{"compound": "NaCuO", "space_group": "I4/mmm", "method": "HSE06", "theoretical least direct gap [eV]": 2.83}
{"compound": "CaCr6Sn", "space_group": "Pmma", "method": "r²SCAN", "energy of formation [eV/atom]": -0.14}
{"compound": "VOSe", "space_group": "P21/c", "method": "r2SCAN+rVV10", "volume [Å³/atom]": 16.2}
{"compound": "NbVSe6", "space_group": "P21/m", "method": "r2SCAN+D4", "energy of formation [eV/atom]": -0.68}
{"compound": "B1 NbC", "method": "r²SCAN", "density [g/cm³]": 7.74, "energy above competing phases [meV/atom]": 7, "cohesive energy [eV/atom]": 7.66, "states at Fermi level [per eV per atom]": 0.35, "measured": "density = 7.7 g/cm³, cohesive energy = 8.145 eV per atom (NaCl-type)"}
{"compound": "VNiRh4Ga2", "space_group": "P4/mmm", "system": "double counting: fixed, kelvin: 600", "method": "PBEsol+DMFT at 600 K with a fixed double counting", "magnetic ions' share of the states at the poorer edge of the gap by DMFT, taken as 0 if there is no gap or a wide band sets it [%]": 0.00}
{"compound": "PbMg2O4", "space_group": "Fd-3m", "method": "HSE06", "theoretical least direct gap [eV]": 2.12}
{"compound": "WSi", "space_group": "P4/nmm", "method": "r²SCAN", "net moment [μB/atom]": 0.00}
{"compound": "AuIn3As2Te2", "space_group": "P-42m", "method": "r²SCAN", "volume [Å³/atom]": 31.6}
{"compound": "SiTe2Se2", "space_group": "P1", "method": "r2SCAN+rVV10", "density [g/cm³]": 4.82, "energy above competing phases [meV/atom]": 14, "cohesive energy [eV/atom]": 3.33}
{"compound": "Sr7Al2Ti4V2As2O17", "space_group": "I4/mmm", "method": "r²SCAN", "largest atomic moment [μB]": 1.42, "magnetisation [T]": 0.00, "lead of parallel spins over the best other order [meV per magnetic atom]": -127}
{"compound": "AlTaO4", "space_group": "C2/m", "method": "r²SCAN", "density [g/cm³]": 6.41, "energy above competing phases [meV/atom]": 10, "cohesive energy [eV/atom]": 7.00, "measured": "AlTaO4 (alumotantite, Pbcn): density = 7.47 g/cm³"}
{"compound": "K2Ba4Fe4Sn3O17", "space_group": "R32", "method": "HSE06", "volume [Å³/atom]": 16.6}
{"compound": "Nd2Tb4O8(O2)", "space_group": "C2/m", "method": "r²SCAN", "remark": "4f levels left out", "theoretical least direct gap [eV]": 4.06}
{"compound": "V2Se3", "space_group": "C2/m", "method": "r2SCAN+rVV10", "remark": "the magnetic order is undecided", "largest atomic moment [μB]": 1.88, "magnetisation [T]": 0.00, "size of the spin polarisation at Fermi level [%]": 0.00, "lead of parallel spins over the best other order [meV per magnetic atom]": -0.6}
{"compound": "In2Te3", "space_group": "Cc", "system": "gap: G0W0, wavelength: 589, thickness: 500", "method": "r2SCAN+rVV10", "theoretical Kane energy of the transition across the least direct gap [eV]": 2.45}